Relaxed structures from a DFT study of Er on Al's site in ScAl7N8 (Cm)

They can include metastable forms and reference structures, such as a clean host or a free molecule. Learned potentials proposed many of the starting structures, and made any amorphous part.

A periodic cell (Al27ErN32Sc4, charge -2, net moment 2 μB), relaxed in DD-RSH-CAM with forces of up to 0.12 eV/Å left:
64
Lattice="-5.0116 6.3218 5.4805 5.0116 6.3218 -5.4805 -5.0257 6.3218 -5.484" pbc="T T T"
Al 0.036 11.025 -8.241
Al -2.523 9.436 -7.357
N -0.638 9.487 -7.411
Er -2.662 12.645 -7.259
N -0.347 12.645 -7.299
N -2.975 6.323 -5.485
N 2.004 6.323 -5.468
N -2.991 9.483 -5.467
Sc -0.014 9.484 -5.478
N 2.047 9.544 -5.53
Al -4.951 9.568 -5.492
Al -4.951 15.721 -5.492
N -2.991 15.806 -5.467
Al 0.039 6.323 -5.425
N -2.968 12.645 -5.083
Al -2.458 7.882 -4.552
Al 2.573 7.994 -4.618
N -0.595 7.817 -4.513
N -5.578 8.021 -4.535
N -5.631 10.963 -4.457
N -0.554 11.145 -4.478
N -5.631 14.326 -4.457
N -5.578 17.268 -4.535
Al -2.457 11.06 -4.44
Al -2.458 14.229 -4.44
N 1.868 4.494 -2.935
N 1.868 8.152 -2.935
N -3.085 4.706 -2.766
Al -4.975 7.943 -2.761
N -3.084 7.939 -2.766
Al 0.003 4.722 -2.702
Al 0.003 7.923 -2.702
Al -4.993 11.047 -2.736
N -3.095 11.015 -2.654
Al 0.033 11.094 -2.724
Al -4.993 14.242 -2.736
N -3.095 14.274 -2.654
N -0.728 6.323 -2.044
Al -2.576 6.323 -1.872
Al -7.535 9.531 -1.876
N -5.649 9.48 -1.931
Al -2.526 12.645 -1.851
N -0.642 12.645 -1.934
N -0.559 3.113 -1.834
Al -2.444 3.185 -1.829
Al -2.444 9.461 -1.829
N -0.56 9.533 -1.834
Al -7.441 12.645 -1.812
N -5.532 12.645 -1.803
Sc -0.021 6.323 -0.067
Al -4.954 6.323 0.046
N -3.006 6.323 0.029
N -2.964 9.424 -0.05
Sc -5.026 9.484 0.002
Sc -0.016 12.645 -0.004
Al -2.438 10.974 0.862
Al -7.47 11.085 0.929
Al -2.456 4.737 0.955
N -5.566 7.823 1.002
Al -2.456 7.909 0.955
N -5.607 11.15 0.967
N -3.076 4.806 2.773
N -3.076 7.839 2.773
Al -4.978 7.873 2.757

A periodic cell (Al27ErN32Sc4, charge +1, net moment 1 μB), relaxed in DD-RSH-CAM:
64
Lattice="-5.0116 6.3218 5.4805 5.0116 6.3218 -5.4805 -5.0257 6.3218 -5.484" pbc="T T T"
Al 0.108 11.036 -8.222
N -0.636 9.515 -7.405
Er -2.534 12.577 -7.366
Al -2.494 9.347 -7.29
N -0.325 12.648 -7.291
N -2.969 6.335 -5.493
Al 0.024 6.333 -5.455
N -3.034 9.506 -5.472
Sc -0.004 9.51 -5.469
N 2.055 9.525 -5.505
Al -4.982 15.81 -5.451
N -3.036 15.801 -5.474
N 1.989 6.329 -5.441
Al -4.992 9.495 -5.446
N -3.064 12.654 -5.284
Al -2.463 7.891 -4.554
Al 2.557 7.984 -4.578
N -0.6 7.826 -4.525
N -5.596 8.002 -4.49
N -5.609 10.956 -4.469
Al -2.474 11.087 -4.469
N -0.584 11.173 -4.483
Al -2.482 14.224 -4.48
N -5.616 14.357 -4.467
N -5.601 17.311 -4.482
N 1.778 4.398 -2.943
N -3.008 4.724 -2.75
Al -0.155 4.714 -2.768
Al -0.013 7.951 -2.767
N 1.862 8.089 -2.838
Al -4.929 7.947 -2.743
N -3.029 7.93 -2.748
Al -4.988 11.044 -2.718
N -3.086 11.044 -2.68
Al 0.025 11.103 -2.72
Al -4.987 14.26 -2.722
N -3.09 14.261 -2.683
N -0.538 6.329 -1.942
Al -7.535 9.543 -1.863
N -5.646 9.477 -1.933
N -0.644 12.651 -1.918
N -0.542 3.141 -1.811
Al -2.444 3.161 -1.814
Al -2.506 6.336 -1.846
Al -2.431 9.482 -1.838
N -0.536 9.51 -1.806
Al -7.448 12.634 -1.825
N -5.536 12.656 -1.823
Al -2.521 12.655 -1.838
Sc -0.003 0.019 0.001
N -2.952 6.331 0.032
N -2.968 9.443 -0.037
Sc -5.037 9.47 -0.008
Al -4.911 6.328 0.057
Sc -0.089 6.334 0.068
Al -2.43 10.999 0.792
Al -7.492 11.084 0.901
N -5.623 11.155 0.942
Al -2.454 4.725 0.963
N -5.6 7.808 0.991
Al -2.457 7.93 0.958
N -3.081 4.796 2.759
Al -5.001 7.87 2.752
N -3.09 7.852 2.756

A periodic cell (Al27ErN32Sc4, charge -4), relaxed in DD-RSH-CAM with forces of up to 0.17 eV/Å left:
64
Lattice="-5.0116 6.3218 5.4805 5.0116 6.3218 -5.4805 -5.0257 6.3218 -5.484" pbc="T T T"
Al 0.004 11.002 -8.277
Al -2.512 9.45 -7.352
N -0.628 9.477 -7.398
N -0.348 12.645 -7.328
Er -2.694 12.645 -7.239
N 2.025 9.558 -5.551
Al -4.891 9.725 -5.585
Al -4.891 15.563 -5.586
N -2.957 6.323 -5.462
Sc -0.038 9.463 -5.451
Al 0.068 6.323 -5.368
N -2.909 9.456 -5.445
N -2.908 15.833 -5.445
N -2.924 12.645 -5.07
Al 2.619 8.019 -4.66
N -5.539 8.059 -4.592
N -5.539 17.23 -4.591
N -0.556 7.804 -4.453
Al -2.421 7.868 -4.514
N -0.545 11.152 -4.486
N -5.679 10.987 -4.414
Al -2.455 11.053 -4.448
Al -2.455 14.236 -4.447
N -5.679 14.302 -4.414
N 1.941 4.478 -2.989
N 1.941 8.168 -2.989
N -3.129 4.697 -2.77
N -3.129 7.949 -2.77
Al -5.007 7.965 -2.797
N -3.121 11.025 -2.664
Al -5.012 11.062 -2.728
Al 0.021 11.105 -2.731
Al -5.012 14.227 -2.728
N -3.121 14.264 -2.664
Al 0.058 4.724 -2.553
Al 0.058 7.922 -2.553
N -0.861 6.323 -2.052
N -0.613 3.055 -1.881
Al -2.663 6.323 -1.867
Al -7.524 9.517 -1.871
N -5.64 9.49 -1.917
N -0.613 9.591 -1.881
Al -2.53 12.645 -1.867
N -0.651 12.645 -1.942
Al -2.471 3.182 -1.849
Al -2.471 9.463 -1.849
Al -7.439 12.645 -1.787
N -5.534 12.645 -1.758
Sc -0.048 6.323 -0.153
N -2.987 9.41 -0.071
Al -4.982 6.323 0.029
N -3.056 6.323 0.044
Sc -5.05 9.504 0.029
N -2.977 12.645 -0.005
Sc -0.003 12.644 -0.011
Al -2.392 10.948 0.82
Al -2.481 4.739 0.965
N -5.556 7.816 0.995
Al -2.481 7.906 0.965
Al -7.432 11.1 0.966
N -5.567 11.164 1.027
Al -4.99 7.863 2.75
N -3.091 4.809 2.798
N -3.091 7.836 2.798

A periodic cell (Al27ErN32Sc4, charge -3, net moment 1 μB), relaxed in DD-RSH-CAM with forces of up to 0.16 eV/Å left:
64
Lattice="-5.0116 6.3218 5.4805 5.0116 6.3218 -5.4805 -5.0257 6.3218 -5.484" pbc="T T T"
Al 0.016 11.006 -8.258
N -0.636 9.484 -7.381
Al -2.518 9.446 -7.343
N -0.352 12.647 -7.314
Er -2.681 12.691 -7.252
N 2.056 9.551 -5.552
Al -4.894 15.575 -5.584
N -2.967 6.328 -5.474
N 2.019 6.318 -5.476
N -2.986 9.479 -5.456
Al -4.947 9.578 -5.496
N -2.913 15.833 -5.458
Al 0.053 6.333 -5.395
Sc -0.003 9.467 -5.444
N -2.952 12.628 -5.077
Al 2.601 7.998 -4.655
N -5.555 8.01 -4.564
N -5.564 17.22 -4.558
N -0.579 7.812 -4.464
Al -2.439 7.88 -4.53
N -5.635 10.965 -4.46
N -0.55 11.149 -4.491
Al -2.462 14.227 -4.454
Al -2.454 11.051 -4.437
N -5.675 14.305 -4.409
N 1.916 8.182 -2.994
N 1.886 4.505 -2.929
N -3.109 4.702 -2.773
Al -4.984 7.945 -2.778
N -3.1 7.942 -2.761
Al 0.01 4.722 -2.69
N -3.115 11.027 -2.659
Al -5.001 11.06 -2.744
Al 0.026 11.115 -2.738
Al -5.004 14.24 -2.719
N -3.102 14.275 -2.661
Al 0.052 7.929 -2.556
N -0.787 6.274 -2.045
Al -2.611 6.314 -1.87
Al -7.528 9.53 -1.886
N -5.641 9.486 -1.947
N -0.608 9.602 -1.874
Al -2.528 12.645 -1.859
N -0.647 12.658 -1.938
N -0.562 3.112 -1.84
Al -2.448 3.193 -1.846
Al -2.466 9.474 -1.832
N -5.533 12.646 -1.779
Al -7.44 12.652 -1.8
Sc -0.03 6.367 -0.105
N -2.995 9.417 -0.05
Al -4.967 6.322 0.034
N -3.03 6.323 0.034
Sc -5.062 9.488 -0.003
Sc -0.01 12.608 -0.008
Al -2.421 10.952 0.858
Al -7.452 11.099 0.943
Al -2.454 4.74 0.95
N -5.564 7.818 1.003
Al -2.482 7.909 0.967
N -5.585 11.158 0.979
N -3.078 4.819 2.775
N -3.089 7.848 2.792
Al -4.984 7.879 2.759

A periodic cell (Al27ErN32Sc4, charge -2), relaxed in DD-RSH-CAM with forces of up to 0.11 eV/Å left:
64
Lattice="-5.0116 6.3218 5.4805 5.0116 6.3218 -5.4805 -5.0257 6.3218 -5.484" pbc="T T T"
Al 0.041 11.014 -8.241
N -0.626 9.497 -7.356
Al -2.511 9.442 -7.324
N -0.345 12.658 -7.309
Er -2.632 12.751 -7.28
N 2.088 9.548 -5.562
Al -4.893 15.606 -5.577
N -2.962 6.329 -5.484
N 2.019 6.315 -5.46
Al -4.97 9.504 -5.462
N -3.018 9.48 -5.457
N -2.905 15.83 -5.475
Al 0.055 6.338 -5.41
Sc 0.029 9.463 -5.426
N -3.007 12.576 -5.135
Al 2.603 7.991 -4.656
N -0.58 7.808 -4.453
Al -2.435 7.88 -4.536
N -5.553 7.976 -4.541
N -5.585 10.968 -4.503
N -0.548 11.153 -4.501
Al -2.475 14.197 -4.483
N -5.573 17.22 -4.528
Al -2.447 11.03 -4.436
N -5.681 14.338 -4.383
N 1.907 8.203 -3.003
N 1.86 4.544 -2.85
N -3.075 4.707 -2.777
Al -0.014 4.684 -2.785
Al -4.936 7.935 -2.771
Al -4.984 11.058 -2.758
N -3.045 7.926 -2.744
N -3.101 11.03 -2.66
Al 0.036 11.124 -2.747
Al -4.996 14.256 -2.694
N -3.088 14.263 -2.68
Al 0.063 7.934 -2.552
N -0.659 6.209 -1.997
N -5.628 9.481 -1.975
Al -2.428 3.185 -1.857
Al -2.527 6.296 -1.87
Al -7.519 9.552 -1.904
N -0.592 9.613 -1.867
N -0.639 12.661 -1.935
N -0.532 3.126 -1.831
Al -2.448 9.486 -1.816
N -5.523 12.648 -1.791
Al -2.518 12.64 -1.846
Al -7.433 12.659 -1.812
Al -4.927 6.317 0.029
N -2.982 6.328 0.021
Sc -0.035 6.464 -0.03
N -3.004 9.432 -0.03
Sc -5.076 9.466 -0.029
Sc -0.005 12.587 -0.008
Al -2.417 4.739 0.935
Al -2.436 10.96 0.898
Al -7.453 11.096 0.921
N -5.586 11.149 0.939
N -5.577 7.796 0.994
Al -2.488 7.924 0.977
N -3.059 4.83 2.75
Al -4.981 7.875 2.757
N -3.087 7.86 2.79
